optB88-vdW//rev-vdW-DF2 predicts that breakdown of RuH(PF2)(PF3) already adsorbed on ruthenium (0001) into RuH(PF2)* and PF3* (remark: the same calculation in rev-vdW-DF2 missed its lab check; an earlier saddle may be higher) has an activation energy from the adsorbed reactant of 0.45 eV.